Sc2Ir3Ga (P-3m1), (10-10) surface, 3.8 Å film by rev-vdW-DF2 => work function Φ 3.33 eV
ZnAg2SiO4 (Pc), copper incorporated on the zinc sublattice (CuZn), sublattice concentration 1/4 by r²SCAN+D3(BJ)-ATM => total spin magnetic moment of the cell 1 μ_B, highest spin moment of any atom 0.646 μ_B
MgIn2Bi (P4/mmm), Cd substituting for In, 1 in 16 by MACE-MPA-0 (machine-learned potential) (remark: doubtful: it relaxed to a cell whose proportions differ from the given one's by over 8%) => ΔE_sub 0.02 eV
NiRu4V3 (100) surface (I4/mmm), 6.3 Å slab by r²SCAN => surface formation energy 2.77 J/m2
Al3ZrHf12 (P4/mmm), neutral aluminum-on-hafnium antisite (AlHf) (site 2 of 5), vs. pure elements, 32 atoms/cell by PBEsol => formation energy -0.32 eV
VMoO5 (P4/n), F substituting for O (1-fold site), 5% F by HSE06+D3 => cell length a 6.695 Å, c 4.183 Å, mean shortest interatomic distance from the doping site 1.935 Å, per-atom volume change ΔV/V0 -3.490 %
GeHfO3 (11-20) surface (R3m), 11.5 Å slab by r²SCAN => ionization potential 5.91 eV
PtLa3Si3 (P-1), neutral interstitial platinum (Pt_i), 28 atoms per supercell by HSE06 => electronic density of states near the Fermi level (within about 0.4 eV) 0.491 states/eV per atom